Calculated properties

* Cd₄MgSe₂Te₃ (Cm), neutral selenium vacancy (V_Se) (site 2 of 2), 30 atoms per supercell, pure elements as reference: GGA-PBEsol defect formation enthalpy ΔH_f 2.84 eV
* Pt₅IrLa₈ (I-4), neutral platinum-on-lanthanum antisite defect (Pt_La) (next to 3 Pt), 28 atoms per supercell, pure elements as reference: HSE (remark: doubtful: it includes the strain energy of another functional's geometry) defect formation enthalpy ΔH_f 0.64 eV